Simulation summary

1. reaction of adsorbed cyclo[CCCH₂CHCHCCH₂CH] with adsorbed O to adsorbed cyclo[CCCH₂CHCHCCHCH] and OH on Rh(111): optB88-vdW//rev-vdW-DF2 (remark: the same calculation in rev-vdW-DF2 missed its lab check) barrier height from the separately adsorbed reactants 1.22 eV
2. amorphous In-Ga-Zn oxide (In:Ga:Zn = 3:1:2), O atom (bonded to 1 In and 3 Zn at 1.94 to 2.13 Å), defect-free, quenched sample 4: LAK on r²SCAN geometries (remark: such values missed their lab check; a learned potential made the glass) ¹⁷O C_Q -1.87 MHz
3. parallel bilayer WSe₂ on the sliding pathway with initial state AbA BcB and final state AbA CaC, strain: -2% biaxial, stacking order: bottom → top, anions: uppercase: rev-vdW-DF2 (remark: not checked against measurements) lattice constant set equal to that of the correspondingly strained monolayer 3.233 Å, change in the vacuum-to-vacuum electric potential difference, top minus bottom 89.8 mV, switchable vertical polarization in 2D (half the absolute difference in areal dipole density between the two states) 0.397 pC/m, 2D elastic stiffness c11 (single layer) 146.4 N/m, 2D elastic stiffness c12 (single layer) 25.9 N/m
4. bixbyite indium sesquioxide in Ia3̄, N-F pair (N_O–Fᵢ), charge -1, spin 1/2, about C1 symmetry, nucleus: In with 1 N at 2.13 Å and 5 O at 2.18 to 2.23 Å, 2.13 Å from the atom with the most spin: HSE06 hybrid DFT (remark: a lower, rearranged state exists; the isotropic part lacks core polarization) principal ¹¹⁵In hyperfine coupling constant of smallest magnitude -201 MHz, indium-115 hyperfine tensor eigenvalue with the second-largest absolute value -202 MHz, ¹¹⁵In HFC tensor principal value of greatest magnitude -207 MHz
5. wurtzite CoO(0001) with 5.7 bridging OH per nm² (a model of cobalt's native oxide) versus amorphous SiO2 with 4.1 OH per nm², initial uptake of MoCl5 after the inhibitor butanethiol (100 Pa; a full layer wherever it stays), at 10 Pa precursor: transition-state theory on rev-vdW-DF2//r²SCAN+rVV10 (no better than guessing on published processes) (remark: this method missed its lab check on sticking probabilities; first steps on ideal surfaces, not a film's selectivity; one patch of a glass that a learned potential made; the limits are for a further step that takes 1 s or no time; the slab has a lower form; this approach missed its lab check on selectivity; this method nearly closes the oxide's gap; uptake on SiO2 may be too low; uptake on oxidised Co is rough) lower limit of log10 of the uptake rate on oxidised Co over that on SiO₂ at 550 °C -12.5, upper bound on log10(rox-Co/r_SiO₂) at 550 °C -11.2
6. amorphous SiO2 with 4.1 OH per nm², HfI4 adsorbed on a full inhibitor layer of acetic acid (bound by AcOH + OH* → C2H3O2* + H2O; 3.4 per nm²), less one molecule per cell,, 1.45 nm² cell: transition-state theory on ωB97M-V//r²SCAN+rVV10 (remark: not checked against measurements; one patch of a glass that a learned potential made; the slab has a lower form; with estimated vibrations) Arrhenius activation energy Ea,des for desorption of the intact molecule, T = 250 °C 1.62 eV, 150 °C rate constant for desorption as the intact molecule, as log10(k/s⁻¹) -1.1, 250 °C rate constant for desorption as the intact molecule, as log10(k/s⁻¹) 2.6, 350 °C rate constant for desorption as the intact molecule, as log10(k/s⁻¹) 5.1
7. acid dissociation [Ru(C₆H₅O₇)(H₂O)₃] ⇌ [Ru(C₆H₅O₇)(OH)(H₂O)₂]⁻ + H⁺ in water, ligand, in any protonation state: citrate: r²SCAN-D4/SMD//B3LYP-D4 with 12 explicit outer waters (remark: the same calculation in ωB97M-V/SMD missed its lab check; the method's mean absolute error on like measurements is 2.6 log units) pK_a at 25 °C 3.4
8. AlN(0001), with OH on three in four of the top Al atoms and H2O on the rest, band of the O-H stretch of weakly hydrogen-bonded OH bonded to Al (the higher in wavenumber of 2 such; one mode per cell), 1.0 nm² cell: DFT (PBEsol) (remark: the slab has an unscreened polarization field) ω_harm 3693 1/cm
9. gas-phase dissociative ionization e⁻ + Cu(NMe2)2 → Cu(NMe2)⁺ + NMe2 + 2 e⁻: B2GP-PLYP-D3(BJ)//ωB97X-D3(BJ) (remark: not checked against measurements; a structure keeps a stray imaginary mode) thermochemical threshold Eth(0 K) 8.65 eV
10. H diffusion along the (10-11)[1-210] symmetric tilt grain boundary in hcp Ru: RPBE (remark: the same calculation in r2SCAN missed its lab check) energy change on segregation from the lowest-energy site in bulk Ru (negative if energetically favourable) -0.05 eV
11. gas-phase dissociative electron attachment e⁻ + B(tBu)Cl2 → B(tBu)Cl + Cl⁻: ωB97M-V//ωB97X-D3(BJ) (remark: not checked against measurements) thermochemical threshold Eth(0 K) 1.72 eV
12. BF₃ on the fully Si–H terminated Si(111) surface, molecularly adsorbed at 0.87 per nm²: RPBE-D3//r²SCAN+rVV10 (remark: not checked against measurements) electronic adsorption energy ΔE_ads, exothermic negative -0.12 eV
13. a regular Ga-O bond near the interface of amorphous HfO2 on amorphous InGa3Zn2O8, 2.2 Å into the amorphous InGa3Zn2O8 from interface 1, total charge 0, reaction: Ga-O + HF → Ga-F + H-O: r2SCAN meta-GGA (remark: one path at one site in one model; the bonds that change differ from those named; an end point may not be fully relaxed; the path dips below its start; not checked against measurements) EIS relative to neutral site + HF(g) -0.30 eV
14. oxygen vacancy near the interface of silicon (001) with Si₄O₅N₂, 0.3 Å into the amorphous Si4O5N2 from interface 1, total charge 0, reaction: Si-Si + H2 → Si-H + H-Si: r2SCAN meta-GGA (remark: one path at one site in one model; not checked against measurements) EIS relative to neutral site + H₂(g) 0.57 eV, relative energy of the transition state (zero: separated neutral site and H₂ gas molecule) 1.96 eV, final-state energy relative to the isolated neutral site and gas-phase H₂ -0.25 eV
15. the gas-phase dissociation AlH(SH) → AlH + SH: r²SCAN-D4//ωB97X-D3(BJ) (remark: not checked against measurements) bond dissociation energy (BDE) at 0 K 2.93 eV
16. elementary step CHNH₂* → CNH₂* + H* at the Co/Si-terminated (100) surface of CoSi: rev-vdW-DF2 (remark: this method missed its lab check) energy barrier for the surface reaction from the adsorbed initial state 0.91 eV